First-principles data

According to r2SCAN, tetragonal Y2In2Al (P4/mbm) has an electrons per atom (filled shells, Al 3p) of 2.3 and a band centre from the Fermi level (filled shells, Al 3p) of -2.60 eV.
According to r2SCAN+rVV10, monoclinic Y6Ge2SiTe3 (C2/m) has an electrons per atom (filled shells, Y 4d) of 2.0, a band centre from the Fermi level (filled shells, Y 4d) of -2.37 eV, an electrons per atom (filled shells, Ge 4s) of 1.4, a band centre from the Fermi level (filled shells, Ge 4s) of -7.79 eV, an electrons per atom (filled shells, Ge 4p) of 3.3 and a band centre from the Fermi level (filled shells, Ge 4p) of -1.32 eV.
According to r2SCAN, Gd3AgSiS7 (P63) has an electrons per atom (filled shells, S 3p) of 4.7 and a band centre from the valence band top (filled shells, S 3p) of -2.45 eV.
At the r2SCAN+rVV10 level, CuAs2Cl (R3m) shows an electrons per atom (filled shells, Cu 3d) of 9.7, a band centre from the valence band top (filled shells, Cu 3d) of -1.50 eV, an electrons per atom (filled shells, As 4s) of 1.8, a band centre from the valence band top (filled shells, As 4s) of -10.56 eV, an electrons per atom (filled shells, As 4p) of 3.2 and an electrons per atom (filled shells, Cl 3p) of 5.6.
According to r2SCAN, hexagonal Sc6NiTe2 (P-62m) has an electrons per atom (filled shells, Sc 3d) of 2.0, a band centre from the Fermi level (filled shells, Sc 3d) of -1.43 eV, an electrons per atom (filled shells, Ni 3d) of 8.8, a band centre from the Fermi level (filled shells, Ni 3d) of -2.29 eV, an electrons per atom (filled shells, Te 5s) of 1.7 and a band centre from the Fermi level (filled shells, Te 5s) of -12.78 eV.
According to r2SCAN, NaPbPdF6 (P42nm) has an electrons per atom (filled shells, Pb 6s) of 1.9, a band centre from the valence band top (filled shells, Pb 6s) of -5.26 eV, an electrons per atom (filled shells, Pb 6p) of 0.6, a band centre from the valence band top (filled shells, Pb 6p) of -4.36 eV, an electrons per atom (filled shells, Pd 4d) of 7.9 and a band centre from the valence band top (filled shells, Pd 4d) of -3.06 eV.
At the r2SCAN level, Y2CuGa3 (Fmmm) shows an electrons per atom (filled shells, Y 4d) of 2.1, a band centre from the Fermi level (filled shells, Y 4d) of -2.26 eV, an electrons per atom (filled shells, Cu 3d) of 9.7, a band centre from the Fermi level (filled shells, Cu 3d) of -3.26 eV, an electrons per atom (filled shells, Ga 4s) of 1.1 and a band centre from the Fermi level (filled shells, Ga 4s) of -6.84 eV.
According to r2SCAN, Sr2Pd3AuSn4 (P-4m2) has an electrons per atom (filled shells, Pd 4d) of 9.4, a band centre from the Fermi level (filled shells, Pd 4d) of -3.24 eV, an electrons per atom (filled shells, Au 5d) of 9.7, a band centre from the Fermi level (filled shells, Au 5d) of -5.06 eV, an electrons per atom (filled shells, Sn 5s) of 1.5 and a band centre from the Fermi level (filled shells, Sn 5s) of -7.51 eV.
According to r2SCAN, tetragonal Ta5Sn2Si (I4/mcm) has an electrons per atom (filled shells, Ta 5d) of 4.2, a band centre from the Fermi level (filled shells, Ta 5d) of -2.46 eV, an electrons per atom (filled shells, Sn 5s) of 1.2, a band centre from the Fermi level (filled shells, Sn 5s) of -8.82 eV, an electrons per atom (filled shells, Sn 5p) of 2.9 and a band centre from the Fermi level (filled shells, Sn 5p) of -3.85 eV.
At the r2SCAN+rVV10 level, trigonal Co2SeS3 (P-3m1) shows an electrons per atom (filled shells, Co 3d) of 7.7, a band centre from the Fermi level (filled shells, Co 3d) of -1.85 eV, an electrons per atom (filled shells, Se 4p) of 4.2, a band centre from the Fermi level (filled shells, Se 4p) of -3.50 eV, an electrons per atom (filled shells, S 3p) of 4.4 and a band centre from the Fermi level (filled shells, S 3p) of -3.65 eV.
At the r2SCAN level, tetragonal TiNbCuAu (P4mm) shows an electrons per atom (filled shells, Au 5d) of 9.5 and a band centre from the Fermi level (filled shells, Au 5d) of -5.53 eV.
According to r2SCAN+rVV10, tetragonal (NH4)2ReI6 (P4/mnc) has an electrons per atom (filled shells, I 5p) of 5.4 and a band centre from the valence band top (filled shells, I 5p) of -1.77 eV.